First-principles data

the PdPtSi₂(010) surface in Pmc2₁ (6.0 Å film) was studied in WC, where its WF equals 5.0 eV.
Within DFT (PBEsol), the Ni₄ZrAs₂(001) surface in P4₂/mnm (9.3 Å film) is found to have a WF of 4.6 eV.
Within DFT (PBEsol), the (010) surface of Ag3O4 in P21/c (4.6 Å film) is found to have a WF of 6.3 eV.
The (110) surface of LiNi2Sn in Fm-3m (8.5 Å film) was studied in r2SCAN meta-GGA, where its WF equals 4.2 eV.
Within DFT (PBEsol), the SbSe₃(100) surface in P4/mmm (5.8 Å film) is found to have a WF of 5.4 eV.
Within DFT (PBE), a film with its surfaces parallel to the (001) planes of NiSi (about 8 Å thick, with Al for the outermost Si) is found to have a WF of 4.0 eV.
Within DFT (PBEsol), the ZnCu₂(001) surface in Cmcm (7.4 Å film) is found to have a WF of 4.6 eV.
the NiCoAs₂(112̄0) surface in P3̄m1 (5.4 Å film) was studied in DFT (PBEsol), where its WF equals 4.9 eV.
Within DFT (PBE), the B33 NiZr(001) surface in Cmcm (10.1 Å film) is found to have a WF of 3.9 eV.
Within vdW-DF-C09, a film with its surfaces parallel to the (100) planes of IrTiO₄ (about 10 Å thick ({110} on the underlying tetragonal axes)) is found to have a WF of 5.9 eV.
The (100) surface of TaWN2 in Imm2 (7.3 Å film) was studied in DFT (PBE), where its WF equals 4.5 eV.
Within r2SCAN+rVV10, the CsCl-type FeV(110) surface (12.0 Å film) (remark: doubtful) is found to have a WF of 4.6 eV.